DFT results

formula & space group & case & method & remark & result & lab value \\
\hline
LaZnAl & P-6m2 & - & PBEsol & - & density 5.578 g/cm³; average nearest-neighbor distance ⟨d$_{NN}$⟩ 2.844 Å; lattice parameter a 4.571 Å; cell parameter along the c axis 3.804 Å; average nearest-neighbor distance at the 3-coordinate Zn site 2.639 Å & - \\
ordered TiPtGe$_{0.75}$Si$_{0.25}$ & Pmm2 & - & PBEsol & doubtful & electron effective mass m* 0.55 mₑ & - \\
ferroelectric NaNO$_{2}$ & - & - & RPA@r²SCAN & - & formation energy per atom -0.94 eV atom⁻¹ & formation enthalpy -358.65 kJ/mol (298 K) \\
Al$_{5}$Ag & P$\bar{1}$ & - & PBEsol & without LO-TO splitting & highest-frequency Γ mode without LO–TO splitting 323 1/cm & - \\
ordered Cd$_{0.4}$Zn$_{0.6}$Se & I$\bar{4}$m2 & - & r²SCAN0 & - & calculated minimum direct energy gap 2.849 eV & - \\
HgPbSeTe & Cm & - & SevenNet-l3i5 (machine-learned potential) & - & largest normal-mode wavenumber at the simulation cell's Brillouin-zone center 184.0 1/cm & - \\
ZnLaSi & Pmmm & - & PBEsol & - & V/N 21.6 Å^3/atom & - \\
NiFe$_{2}$Hf$_{3}$ & P4/mmm & ε = +3% along [100], all other strain components zero & HSE06 & - & calculated E$_{gap}$ 0.00 eV & - \\
VTi$_{3}$C$_{2}$As$_{2}$ & P3m1 & - & r2SCAN & - & DOS within ~0.2 eV of E$_{F}$ 0.525 states/eV per atom & - \\
Zr$_{3}$LaN$_{4}$ & Cmmm & - & r2SCAN & - & calculated E$_{gap}$ 0.00 eV & - \\
CuK$_{4}$RbO$_{2}$S & P4/mmm & - & PBEsol & without LO-TO splitting & highest-frequency Γ mode without LO–TO splitting 637 1/cm & - \\
Ta2W2CN3 & Pm & - & PBEsol & - & bulk modulus B 382 GPa & - \\